Compound & Case & Method & Magnetic moment within the As's atomic spheres (at 14.42 fs) [μB] & Magnetic moment within the As's atomic spheres (at 27.38 fs) [μB] & Magnetic moment within the As's atomic spheres (at 47.23 fs) [μB] & Magnetic moment within the As's atomic spheres (at 73.39 fs) [μB] & Magnetic moment within the As's atomic spheres (at 104.65 fs) [μB] & Magnetic moment within the As's atomic spheres (at 140.37 fs) [μB] \\
\hline
initially bare GaAs(110), then modified (added Cl: 3.0 per nm²) & recoil ejection of As from the surface, kick along the outward normal to the As atom, which has 2 As-Ga and 1 As-As bonds to the surface and lies 0.50 Å below the highest atom, 1.35 nm² cell at 0 K, one trajectory after a recoil of 6.337 eV & r2SCAN molecular dynamics & 0.00 & 0.00 & 0.61 & 1.12 & 1.20 & 1.25 \\